Calculated properties

β-Ga2O3 (C2/m) with Zr on 4.17% of the Ga sites (1.6×10²¹ cm⁻³) (periodic array of neutral dopants, site beside 6 O, at the undoped r2SCAN lattice, site symmetry m) was studied in r2SCAN (remark: not checked against measurements), where its lattice strain along a if the cell were freed equals 0.914 %, its lattice strain along b if the cell were freed equals 0.816 %, its lattice strain normal to a and b if the cell were freed equals 0.602 %, its linear lattice strain per dopant density equals 4.90 Å³ and its calculated change in the band gap from the dopants' lattice strain alone equals -0.186 eV.

β-Ga2O3 (C2/m) with Sn on 8.33% of the Ga sites (3.2×10²¹ cm⁻³) (periodic array of neutral dopants, site beside 6 O, at the undoped r2SCAN lattice, site symmetry m) was studied in r2SCAN (remark: not checked against measurements), where its lattice strain along a if the cell were freed equals 1.522 %, its lattice strain along b if the cell were freed equals 1.384 %, its lattice strain normal to a and b if the cell were freed equals 1.120 %, its linear lattice strain per dopant density equals 4.23 Å³ and its calculated change in the band gap from the dopants' lattice strain alone equals -0.320 eV.

Within r2SCAN, H-doped β-Ga2O3 (C2/m, 5.56% of O sites substituted, 3.2×10²¹ cm⁻³) (periodic array of neutral dopants, site beside 3 Ga (1 of them tetrahedral), at the undoped r2SCAN lattice, site symmetry m) (remark: not checked against measurements; another form is close in energy, and other methods may prefer it) is found to have a lattice strain along a if the cell were freed of 0.549 %, a lattice strain along b if the cell were freed of 0.222 %, a lattice strain normal to a and b if the cell were freed of 0.590 %, a linear lattice strain per dopant density of 1.43 Å³ and a calculated change in the band gap from the dopants' lattice strain alone of -0.111 eV.

Within r2SCAN, Ge-doped β-Ga2O3 (C2/m, 8.33% of Ga sites substituted, 3.2×10²¹ cm⁻³) (periodic array of neutral dopants, site beside 4 O, at the undoped r2SCAN lattice, site symmetry m) (remark: not checked against measurements; another form is close in energy, and other methods may prefer it) is found to have a lattice strain along a if the cell were freed of 0.700 %, a lattice strain along b if the cell were freed of 0.169 %, a lattice strain normal to a and b if the cell were freed of 0.659 %, a linear lattice strain per dopant density of 1.60 Å³ and a calculated change in the band gap from the dopants' lattice strain alone of -0.126 eV.

Within r2SCAN, β-Ga2O3 (C2/m) with Sb on 2.5% of the Ga sites (9.5×10²⁰ cm⁻³) (periodic array of neutral dopants, site beside 6 O, at the undoped r2SCAN lattice, site symmetry m) (remark: not checked against measurements) is found to have a lattice strain along a if the cell were freed of 0.482 %, a lattice strain along b if the cell were freed of 0.560 %, a lattice strain normal to a and b if the cell were freed of 0.324 %, a linear lattice strain per dopant density of 4.78 Å³ and a calculated change in the band gap from the dopants' lattice strain alone of -0.108 eV.

monoclinic Ga2O3 (β phase, C2/m) with a substitutional Ge density of 9.5×10²⁰/cm³ (2.5% of the Ga lattice sites) (periodic array of neutral dopants, site beside 4 O, at the undoped r2SCAN lattice, site symmetry m) was studied in r2SCAN (remark: not checked against measurements; another form is close in energy, and other methods may prefer it), where its lattice strain along a if the cell were freed equals 0.272 %, its lattice strain along b if the cell were freed equals 0.109 %, its lattice strain normal to a and b if the cell were freed equals 0.148 %, its linear lattice strain per dopant density equals 1.86 Å³ and its calculated change in the band gap from the dopants' lattice strain alone equals -0.043 eV.

monoclinic Ga2O3 (β phase, C2/m) with a substitutional Ge density of 6.3×10²⁰/cm³ (1.67% of the Ga lattice sites) (periodic array of neutral dopants, site beside 4 O, at the undoped r2SCAN lattice, site symmetry m) was studied in r2SCAN (remark: not checked against measurements; another form is close in energy, and other methods may prefer it), where its lattice strain along a if the cell were freed equals 0.202 %, its lattice strain along b if the cell were freed equals 0.070 %, its lattice strain normal to a and b if the cell were freed equals 0.089 %, its linear lattice strain per dopant density equals 1.90 Å³ and its calculated change in the band gap from the dopants' lattice strain alone equals -0.029 eV.